compound, symmetry, system, theory, result
Sr2PdO3, Immm, biaxially strained by +1.5% in the (100) plane, PBEsol, "energy relative to the unstrained cell 5.876 meV/atom; mean in-plane stress, positive in tension 4.396 GPa"
ScTaNb2Mn2, Imm2, -2% biaxial strain in the (001) plane, SevenNet-0 (machine-learned potential), "energy relative to the unstrained cell 5.234 meV/atom; mean in-plane stress, positive in tension -2.456 GPa"
SOD-magnesium monoxide, -, "(001) biaxial strain, ε∥ = -3%, ε⊥ = 0", PBE, "energy relative to the unstrained cell 21.43 meV/atom; mean in-plane stress, positive in tension -7.957 GPa"
ZrTiCl8, P2, biaxially strained by +1.5% in the (001) plane, PBE+D3(BJ), "energy relative to the unstrained cell 0.821 meV/atom; mean in-plane stress, positive in tension 0.509 GPa"
LiMn2S4, Fd-3m, "uniaxial ε_[110] = -2.25%, ε⊥ = 0", SevenNet-0 (machine-learned potential), "energy relative to the unstrained cell 2.632 meV/atom; uniaxial stress, positive in tension -2.306 GPa"
Ba2ScTaO6, Pmm2, uniaxial strain ∥ [100]: +3%, PBE, "energy relative to the unstrained cell 9.142 meV/atom; uniaxial stress, positive in tension 6.656 GPa"
hcp gold, P63/mmc, "(11-20) biaxial strain, ε∥ = +1.6%, ε⊥ = 0", PET-OMat-S (machine-learned potential), "energy relative to the unstrained cell 7.343 meV/atom; mean in-plane stress, positive in tension 3.933 GPa"
orthorhombic lanthanum scandium oxide, -, "uniaxial ε_[100] = +4.5%, ε⊥ = 0", PBEsol, "energy relative to the unstrained cell 19.94 meV/atom; uniaxial stress, positive in tension 10.54 GPa"